First-principles data

CHf3Ta [No. 221] | MACE-MPA-0 (machine-learned potential) | longitudinal speed of sound in a polycrystal: 4.031 km/s | transverse speed of sound in a polycrystal: 1.917 km/s | elastic Debye temperature: 244.9 K